According to r²SCAN+rVV10, SrY2Te4 (space group #166) has a net magnetization of 0.00 Bohr magnetons per atom.

According to HSEsol, NaMg7Hg23BS32 (space group #8) has a net magnetization of 0.00 Bohr magnetons per atom.

At the DFT-PBEsol level, ScZr2Pd2 (space group #139) shows a net magnetization of 0.00 Bohr magnetons per atom.

At the DFT-HSE06 level, NaGeS2 (space group #2) shows a net magnetization of 0.00 Bohr magnetons per atom.

At the DFT-r2SCAN level, Sc2In2Ta2N3 (space group P-3m1) shows a net magnetization of 0.00 Bohr magnetons per atom.

According to r²SCAN+rVV10, Ca2ZnN2 (space group #139) has a net magnetization of 0.00 Bohr magnetons per atom.

According to DFT-r2SCAN, AcAsS (space group #11) has a net magnetization of 0.00 Bohr magnetons per atom.

According to r²SCAN+rVV10, CsRbSn2I4Br2 (space group #4) has a net magnetization of 0.00 Bohr magnetons per atom.

At the DFT-r2SCAN level, Be3CdPo4 (space group #121) shows a net magnetization of 0.00 Bohr magnetons per atom.

According to DFT-r2SCAN, Th6RuSb2 (space group #189) has a net magnetization of 0.00 Bohr magnetons per atom.

According to DFT-r2SCAN, PrIrSi (space group #129) (remark: 4f moments left out) has a net magnetization of 0.00 Bohr magnetons per atom.

At the DFT-r2SCAN level, LuCo2P2 (space group #139) shows a net magnetization of 0.00 Bohr magnetons per atom.